According to SG4, rhombohedral B₂PSb in #160 has a compression modulus of 132 GPa.

According to DFT (LDA), monoclinic copper germanium sulphide in #8 (Imm2 site ordering) has a density of states N(E) averaged over approximately EF ± 0.4 eV of 0.128 states/eV per atom.

According to PBEsol+D3(BJ), monoclinic Cl₂OSe in #11 (pressurized to 2 GPa) has a calculated minimum direct energy gap of 2.943 eV.

At the DFT (LDA) level, tetragonal GaIn₂STe₂ in #99 (pressurized to 2 GPa) shows a calculated band gap Eg of 0.00 eV.

According to PET-OMat-S (machine-learned potential), tetragonal Ba₂KP₂Rb in #115 has an average volume per atom of 38.9 Å3/atom.

According to TASK, Ge2TeS3 in C2 (-0.5% uniaxial strain along [010]) has a calculated minimum direct energy gap of 2.594 eV.

According to hybrid DFT (HSE06), orthorhombic Ga₃Nb₂Ti in #65 has a calculated band gap Eg of 0.00 eV.

According to DFT (PBEsol), tetragonal AgAl₃CoNi in #139 (I4/mmm ordered phase, 80% dissimilar pairs) has a density of states N(E) averaged over approximately EF ± 0.4 eV of 0.487 states/eV per atom and a configurational energy relative to the ordered I4/mmm structure containing 100% unlike pairs of -4.935 meV per atom.

At the r2SCAN+rVV10 level, Sr2Pb4O4BrCl3 in P1 (-2% biaxial strain in the (001) plane) shows an average volume per atom of 23.6 Å3/atom.

According to DFT (PBEsol), NaSc2SbO6 in R3 (on the lattice of NaSc2BiO6) has a Voigt–Reuss–Hill shear modulus of 57.75 GPa, a VRH Young's modulus of 146.3 GPa, a C11 of 205.4 GPa, a C12 of 82.77 GPa and a C13 of 49.72 GPa.

At the PET-OMAD-S (machine-learned potential) level, orthorhombic BaCaCdSb₂ in #36 (remark: without LO-TO splitting) shows a maximum zone-center phonon frequency (no LO-TO splitting) of 213 cm^-1.

At the DFT (PBEsol) level, hexagonal neptunium phosphide in #194 (remark: without LO-TO splitting) shows a maximum zone-center phonon frequency (no LO-TO splitting) of 269 cm^-1.

At the PET-OMat-S (machine-learned potential) level, Cr3Fe in Cmcm shows an average volume per atom of 11.4 Å3/atom.

According to rev-vdW-DF2, monoclinic Hf₂Se₈SnZr in #12 has an average volume per atom of 26.0 Å3/atom.

At the DFT (PBEsol) level, BaHTeI in P63mc shows a static relative permittivity of 8.7.

At the hybrid DFT (HSE06) level, tetragonal PdY₂Zn in #123 shows a C13 of 50.64 GPa, a C33 of 117.2 GPa, a C44 of 31.09 GPa, a νH of 0.297, a vL (polycrystal) of 4.330 km s⁻¹ and a vt (polycrystal) of 2.327 km s⁻¹.